First-principles data

| compound | case | theory | remark | Ta-projected weight of the conduction-band edge [%] | spin splitting at the bottom of the conduction band (E_minority − E_majority) [eV] |
|---|---|---|---|---|---|
| InGaZnO4 (R3m) with Ta on 25% of the Ga sites (3.1×10²¹ cm⁻³) | crystal with Ga and Zn in separate layers, periodic array of neutral dopants, at the undoped r2SCAN lattice, no spin-orbit coupling | LAK on r²SCAN geometries | not checked against measurements; dopant states pin the Fermi level, so the carrier count is an estimate | 2.3 | 0.038 |
| InGaZnO4 (space group R3m) doped with 3.1×10²¹ cm⁻³ Ta on 25% of the In sites | Ga and Zn on separate crystal planes, periodically arranged neutral dopants, cell fixed to the undoped r2SCAN one, spin-orbit interaction omitted | HSE06 on r²SCAN geometries | not checked against measurements | 12 | 0.170 |
| 2H-MoTe2 (P63/mmc) with Ta on 12.5% of the Mo sites (1.6×10²¹ cm⁻³) | bulk layered crystal, periodic array of neutral dopants, at the undoped r2SCAN+rVV10 lattice, no spin-orbit coupling | TASK on r²SCAN+rVV10 geometries | not checked against measurements | 1.7 | 0.021 |
| heavily tantalum-doped β-Ga2O3 (C2/m) with dopants occupying 4.17% of the gallium sites (1.6×10²¹ atoms/cm³) | ordered array of neutral impurities, 6 nearest-neighbor O, pure host's r2SCAN lattice, spin-orbit coupling neglected | TASK on r²SCAN geometries | not checked against measurements; dopant states pin the Fermi level, so the carrier count is an estimate | 11 | -0.033 |